Computed values

compound, case, functional, remark, result
reaction of Hf(OH)₃-NHHf(OH)₃ (a model cluster for the oxidized hafnium nitride surface) with H₂O₂ in water that breaks the Hf–N bond without O–O cleavage, "extra explicit waters: 3, etchant: 1 M, path: new group binds to the metal first", ωB97M-V/SMD//B3LYP-D4, "this method missed its lab check; includes the metal's uptake of water; the metal may hold too few waters; forms with a further bridge, which can be much lower, were left out", "electronic energy change from the separated reactants to the first transition state (forming the Hf-O bond) -225.3 kJ mol⁻¹; relative electronic energy of TS2 (H transfer, separated reactants as zero) -234.8 kJ mol⁻¹; third-step (H transfer) transition-state electronic energy relative to the reactants at infinite separation -258.8 kJ mol⁻¹"
H₃O⁺-assisted cleavage of the Si–O bond by H₃PO₄ in water for the Si(OSiH₃)₂F-OSiH₃ cluster model of SiO₂, associative route in 1 M pre-associated etchant with 3 extra explicit solvent waters, ωB97M-V/SMD//B3LYP-D4, this method missed its lab check, "electronic energy change from the separated reactants to the first transition state (forming the Si-O bond) -27.6 kJ mol⁻¹; electronic energy of adduct IM1 with respect to the separated reactants -36.4 kJ mol⁻¹; relative electronic energy of TS2 (H transfer, separated reactants as zero) -11.5 kJ mol⁻¹; electronic energy of the second reaction intermediate (adduct) measured from the reactants at infinite separation -17.1 kJ mol⁻¹; electronic energy of the silicon–oxygen bond cleavage transition state (TS3) referenced to the infinitely separated reactants -12.9 kJ mol⁻¹"
Si–N bond cleavage in the silicon nitride cluster model Si(NHSiH₃)₂(OH)-NHSiH₃ by F⁻ with NH₄⁺ in aqueous solution, associative route in 1 M pre-associated etchant with 3 extra explicit solvent waters, ωB97M-V/SMD//B3LYP-D4, this method missed its lab check, "electronic energy change from the separated reactants to the first transition state (forming the Si-F bond) -30.4 kJ mol⁻¹; electronic energy of adduct IM1 with respect to the separated reactants -52.2 kJ mol⁻¹; relative electronic energy of TS2 (H transfer, separated reactants as zero) -21.0 kJ mol⁻¹; electronic energy of the second reaction intermediate (adduct) measured from the reactants at infinite separation -47.6 kJ mol⁻¹; electronic energy of the silicon–nitrogen bond cleavage transition state (TS3) referenced to the infinitely separated reactants -31.2 kJ mol⁻¹"
the aqueous cleavage of the Si-H bond of Si(GeH3)3-H (a cluster model of SiGe) by NH2O⁻, "3 further explicit waters, etchant at 1 mol/L, associative path", ωB97M-V/SMD//B3LYP-D4, this method missed its lab check; the vibrations don't confirm a saddle, electronic energy change from the separated reactants to the first transition state (forming the Si-O bond) -27.1 kJ mol⁻¹
"the aqueous cleavage of the Ge-Ge bond of GeH2-Ge on an edge of a ten-atom cage cut from germanium and capped with H, as on a (100) face (a cluster model of germanium) by water", "3 further explicit waters, in pure water, direct path with no adduct", ωB97M-V/SMD//B3LYP-D4, "this method missed its lab check; no saddle was found, so a constrained structure stands in for it", "electronic energy of the first transition state relative to the separated reactants (Ge-O forms, Ge-Ge breaks and H transfer) 126.7 kJ/mol"
HF₂⁻-mediated V–O bond scission in the V₂O₅ model cluster VO(OH)₂-OVO(OH)₂ in water, "extra explicit waters: 3, etchant: 1 M, path: new group binds to the metal first", ωB97M-V/SMD//B3LYP-D4, "this method missed its lab check; includes the metal's uptake of water; the metal may hold too few waters; forms with a further bridge, which can be much lower, were left out", "electronic energy change from the isolated reactants to the first TS (vanadium–fluorine bond formation and hydrogen transfer) -51.7 kJ mol⁻¹; electronic energy of the second intermediate (bond intact, new non-water ligand on the metal) relative to separated reactants -90.7 kJ mol⁻¹; third-step (H transfer) transition-state electronic energy relative to the reactants at infinite separation -68.5 kJ mol⁻¹"
"aqueous cleavage of the Ge-Ge bond of GeH-Ge at a corner of a ten-atom cage cut from germanium and capped with H, as on a (111) face (a cluster model of germanium) by F⁻", "1 M etchant, +3 explicit H2O, direct reaction, no adduct formed", ωB97M-V/SMD//B3LYP-D4, "this method missed its lab check; no saddle was found, so a constrained structure stands in for it", electronic energy of the first transition state relative to the separated reactants (Ge-F forms and Ge-Ge breaks) 79.2 kJ/mol
HF₂⁻-mediated Si–O bond scission in the SiO₂ model cluster SiF₃-OSiH₃ in water, "2 additional explicit H₂O, etchant at 1 mol L⁻¹, associative reaction path", ωB97M-V/SMD//B3LYP-D4, "this method missed its lab check; no saddle was found, so a constrained structure stands in for it", electronic energy change from the separated reactants to the first transition state (forming the Si-F bond) -24.9 kJ mol⁻¹
cleavage of the Sn–O bond by H₂O₂ (O–O bond retained) in water for the Sn(OH)₃-OSn(OH)₃ cluster model of SnO₂, "extra explicit waters: 3, etchant: 1 M, path: new group binds to the metal first", ωB97M-V/SMD//B3LYP-D4, "this method missed its lab check; no saddle was found, so a constrained structure stands in for it; includes the metal's uptake of water; the metal may hold too few waters; forms with a further bridge, which can be much lower, were left out", electronic energy change from the separated reactants to the first transition state (forming the Sn-O bond) -134.0 kJ mol⁻¹